Simulation summary

[DFT (r2SCAN)] OsZnS3 in Pmc21: average volume per atom = 18.1 Å^3/atom
[DFT (r2SCAN)] SiO2 in R32: magnetic moment per atom = 0.00 Bohr magnetons per atom
[r²SCAN+U] RuCrSr2O6 in P4/mcc: ρ_calc = 5.98 g/cc, formation energy with respect to competing phases = 26 meV/atom
[DFT-PBE] monoclinic CrBiO3: ρ_calc = 8.49 g/cc, formation energy with respect to competing phases = 54 meV/atom, cohesive energy (E_coh) = 4.74 eV per atom [measured: density = 8.715 g/cm³ (perovskite, from unit-cell volume)]
[r²SCAN+U] PtCrO4 in Cmmm: magnetic moment per atom = 0.33 Bohr magnetons per atom
[DFT (r2SCAN)] Mn4Hf2Si3 in Amm2: ΔH_f = -0.53 eV per atom
[DFT-PBEsol] InKO2 in I-42d, compare: structure: PBEsol band gap = 1.70 eV
[r²SCAN+rVV10] ordered SnSe0.5S0.5 in Pmc21: ρ_calc = 5.58 g/cc, formation energy with respect to competing phases = 5 meV/atom, cohesive energy (E_coh) = 3.67 eV per atom
[HSEsol] LiAlTe2 in P-4m2: computed bandgap = 2.38 eV
[r²SCAN+rVV10] Ba3Se4I2 in C2/c: magnetic moment per atom = 0.00 Bohr magnetons per atom
[DFT (r2SCAN)] InGa3O3N2 in P63mc: bulk modulus = 191 GPa
[optB88-vdW] CaSrBaBr6 in P312: ΔH_f = -2.20 eV per atom
[r²SCAN+U] CrMgK2F6 in Cmmm: average volume per atom = 13.6 Å^3/atom
[hybrid DFT (HSE06)] PON in Cc: computed smallest valence-to-conduction band separation at the same k-point = 6.99 eV
[DFT (r2SCAN)] Ru2ReB3 in I41md: bulk modulus = 335 GPa
[DFT (r2SCAN)] Sn4AuPt3Rb in Cm: average volume per atom = 25.2 Å^3/atom
[DFT (r2SCAN)] U2RbO6 in Pmc21: ρ_calc = 6.85 g/cc, cohesive energy (E_coh) = 6.40 eV per atom
[DFT (r2SCAN)] NiLaF7 in P-1: magnetic moment per atom = 0.00 Bohr magnetons per atom
[r²SCAN+rVV10] BaH3BO4 in P-1: average volume per atom = 9.9 Å^3/atom
[DFT (r2SCAN)] LaPt4Si in P6/mmm: ρ_calc = 14.42 g/cc, cohesive energy (E_coh) = 6.21 eV per atom, density of states at the Fermi level = 0.41 per eV per atom
[DFT (r2SCAN)] HfZrO4 in P21/m: average volume per atom = 10.0 Å^3/atom
[r²SCAN+rVV10] NeWI3 in P-6: computed bandgap = 1.52 eV
[DFT (r2SCAN)] CuBi2O4 in Pnnm: computed bandgap = 1.48 eV [measured: CuBi2O4 (P4/ncc): band gap = 1.48 eV]
[DFT (r2SCAN)] V3Cr2OsSi2 in Pmm2: magnetic moment per atom = 0.00 Bohr magnetons per atom
[hybrid DFT (HSE06)] CuCaP in P63/mmc: computed smallest valence-to-conduction band separation at the same k-point = 1.38 eV
[DFT-PBE] MoHfSi in Pnma, spin-restricted: bulk modulus = 187 GPa
[DFT (r2SCAN)] Cr2CaAs2 in I4/mmm: magnetic moment per atom = 0.00 Bohr magnetons per atom
[DFT (r2SCAN)] Mn2CuBaKS4 in Cmme: largest altermagnetic band splitting = 0.25 eV, average AM spin splitting = 0.034 eV, energy of the lowest non-altermagnetic order relative to the lowest altermagnetic order = 1.0 meV per magnetic atom
[DD-RSH-CAM with spin-orbit coupling] Sr2BN5 in C2/m: computed bandgap = 4.99 eV
[DFT (r2SCAN)] MnNaF3 in Imma: ΔH_f = -2.92 eV per atom
[r²SCAN+rVV10] Y2SnSe5 in C2/m: ρ_calc = 4.94 g/cc, formation energy with respect to competing phases = 79 meV/atom, cohesive energy (E_coh) = 4.66 eV per atom
[PBEsol+DMFT at 600 K, paramagnetic] VO2 in Imma, double counting: following, kelvin: 600: DMFT bandgap E_g in the PM phase = 0.0 eV, m*/m_band (DMFT) = 4.8, coefficient of the T-linear electronic heat capacity per formula unit in DMFT = 81.7 mJ/(mol K²), maximum persistent local moment μ_loc (one Cartesian component, paramagnetic DMFT) = 0.9 μ_B, max. local √⟨m_z²⟩ (DMFT) = 1.56 μ_B [measured: VO2 (phase not stated): band gap = 0.6 eV (approximate value)]